With B2GP-PLYP-D3(BJ)//ωB97X-D3(BJ), we obtain for the gas-phase dissociative electron attachment e⁻ + SnMe3(Me-amd) → SnMe2(Me-amd)⁻ (rearranged) + CH3 (Me-amd: N,N'-dimethylacetamidinato) (remark: not checked against measurements) a 0 K thermochemical limit for the reaction of 0.96 eV. With harmonic transition-state theory on r2SCAN+rVV10//rev-vdW-DF2, we obtain for the reaction Mo(NH2)F* → Mo(NH2)* + F* on Mo/N-terminated β-Mo2N(001) (remark: the same calculation in rev-vdW-DF2 missed its lab check on barriers; the program warned about an electronic state) a log10(kf/s⁻¹) at 200 °C of 2.1, a log10(kf/s⁻¹) at 300 °C of 4.1, a log10(kf/s⁻¹) at 400 °C of 5.4 and a log10 kb (s⁻¹ per site, unit coverages) at 300 °C of 9.9. With CCSD(T)//ωB97X-D3(BJ), we obtain for H⁻ formation from gas-phase LuH by electron attachment with loss of atomic Lu (remark: not checked against measurements; includes a large, rough spin-orbit shift; an atom's spin-orbit lowering may be too small) a 0 K thermochemical limit for the reaction of 2.44 eV. Calculations on pseudomorphic Os on Ag(110) with r2SCAN+rVV10 in VASP (remark: this method missed its lab check on wetting) yield a binding energy per atom of the first monolayer relative to free atoms (positive = bound) of 4.84 eV and an E_buried − E_overlayer per film atom, for the first monolayer under the top substrate layer of -0.78 eV. Calculations on the dissociation of adsorbed SiI2OCH3 into adsorbed CH3O and SiI2 on the Si-terminated NbSi2(10-12) surface with rev-vdW-DF2 (remark: this method missed its lab check) yield a transition-state energy relative to the adsorbed reactant of 0.30 eV. Calculations on Pd5TlAs (P4/mmm) (DFT-r2SCAN optimised crystal structure) with r2SCAN + spin-orbit coupling + Boltzmann transport with a constant mean free path (remark: the same calculation in r2SCAN missed its lab check; a component's sign depends on the scattering that is assumed) yield a weak-field ordinary Hall coefficient at 295 K with the magnetic field along the a axis of -1.01 ×10⁻¹⁰ m³/C, an ordinary weak-field Hall coefficient at 295 K with the field along the c axis (negative for electron-like carriers) of 8.85 ×10⁻¹⁰ m³/C and an ordinary ⟨RH⟩ (295 K, B → 0, orientation average) of 2.27 ×10⁻¹⁰ m³/C. Calculations on an O atom (bonded to 1 In, 1 Ga and 1 Zn; 2.89 Å from the defect) at an O vacancy (charge +2; the missing O was bonded to 2 In and 2 Zn; nearest metals Zn at 2.2 Å, In at 2.3 Å, In at 2.4 Å, Zn at 2.5 Å and Zn at 3.4 Å) in InGaZnO4 (amorphous) with HSE06 on r2SCAN geometries (remark: such values missed their lab check; a learned potential made the glass; the sign means little, as η is near 1) yield a ¹⁷O quadrupolar coupling constant C_Q of 4.29 MHz. With DD-RSH-CAM, we obtain for a Ge-on-Se substitution in zinc-blende ZnSe (F-43m) a r_min(Ge–Zn), charge state q = -2 of 2.33 angstrom and an off-center displacement of Ge (charge state -2) of 0.05 angstrom.